MACE-MPA-0+D3(BJ) (machine-learned potential) gives anatase HfO₂ ((001)-plane biaxial strain: -1%) a lowest optical phonon at the zone centre (negative if imaginary) of 101.9 cm⁻¹.
GGA-PBEsol gives ordered CuS₀.₅Se₀.₅ (P3m1, no. 156) (under 15 GPa pressure) a density of states within about 0.4 eV of the Fermi level of 0.294 states/eV per atom.
GGA-PBEsol predicts that Fe₂CoPt₂Ir₃ (Pmm2, no. 25) ((010)-plane biaxial strain: -2%) has a net moment of 0.9 μB/atom.
SevenNet-0 (machine-learned potential) predicts that ordered Ga₀.₇₅Al₀.₂₅As₀.₅Sb₀.₅ (Pmm2, no. 25) has an energy of formation of -0.3 eV/atom.